First-principles data

[optB88-vdW//PBE0-D3(BJ)] gas-phase reaction BHF2 → BF + HF (remark: not checked against measurements): reaction enthalpy at 298 K = 366.9 kJ/mol
[PBE0-D3(BJ)] the gas-phase reaction Mg(NMe2)2 + H2O → Mg(NMe2)(OH) + HNMe2 (remark: not checked against measurements): reaction enthalpy at 298 K = -65.2 kJ/mol, reaction entropy at 298 K and 1 bar = 39 J/(mol K)
[CCSD(T)//PBE0-D3(BJ)] the gas-phase reaction Si2Cl6 + HF → SiFCl3 + SiHCl3 (remark: not checked against measurements): reaction enthalpy at 298 K = -143.5 kJ/mol
[ωB97M-V//ωB97X-D3(BJ)] ligand redistribution MoOF4(g) + AlI3(g) → MoOF3I(g) + AlFI2(g) (remark: not checked against measurements): reaction enthalpy at 298 K = -5.4 kJ/mol, Gibbs energy of reaction at 100 °C and 1 bar = -15.1 kJ/mol, Gibbs energy of reaction at 200 °C and 1 bar = -18.0 kJ/mol, Gibbs energy of reaction at 300 °C and 1 bar = -21.0 kJ/mol, Gibbs energy of reaction at 400 °C and 1 bar = -24.0 kJ/mol
[ωB97M-V//PBE0-D3(BJ)] gas-phase reaction Al(C2H5)2(CH3) → Al(C2H5)(CH2)(CH3) + CH3 (remark: not checked against measurements): reaction enthalpy at 298 K = 343.3 kJ/mol
[PBE0-D3(BJ)//ωB97X-D3(BJ)] gas-phase CH3CH2I activation by RhCl(PF3) through oxidative addition to yield Rh(C2H5)ClI(PF3) (remark: the same calculation in ωB97M-V missed its lab check on transition metals' reaction enthalpies): reaction enthalpy at 298 K = -181.5 kJ/mol
[ωB97M-V//PBE0-D3(BJ)] gas-phase reaction Lu(NMe2)3 → LuH(NMe2)2 + MeN=CH2 (remark: not checked against measurements): reaction enthalpy at 298 K = 178.3 kJ/mol, Gibbs energy of reaction at 298 K and 1 bar = 127 kJ/mol, Gibbs energy of reaction at 500 K and 1 bar = 90 kJ/mol, Gibbs energy of reaction at 700 K and 1 bar = 54 kJ/mol
[ωB97M(2)//PBE0-D3(BJ)] gas-phase reaction Al(CH3CH(CH2)CH3)2(iPr-amd) → Al(CH3CH(CH2)CH3)2 + iPr-amd, iPr-amd: N,N'-diisopropylacetamidinate (remark: not checked against measurements): reaction enthalpy at 298 K = 520.1 kJ/mol
[ωB97M-V//PBE0-D3(BJ)] gas-phase reaction RuH2(PF3)4 → RuH(PF3)4 + H (remark: not checked against measurements): reaction enthalpy at 298 K = 321.9 kJ/mol
[ωB97M(2)//PBE0-D3(BJ)] gas-phase reaction Ru(EtCp)Et(CO)2 + H2 → Ru(EtCp)H(CO)2 + C2H6 (remark: not checked against measurements): reaction enthalpy at 298 K = -76.5 kJ/mol
[ωB97M(2)//PBE0-D3(BJ)] the gas-phase reaction CH3N(CH3)CHCH2 → CH3NCHCH2 + CH3: reaction enthalpy at 298 K = 295.2 kJ/mol
[CCSD(T)//PBE0-D3(BJ)] the gas-phase reaction Mn(MeCp)(CO)3 + NH3 → Mn(NH2)(CO)3 + MeCpH (remark: not checked against measurements; a large T1 diagnostic): reaction enthalpy at 298 K = 264.0 kJ/mol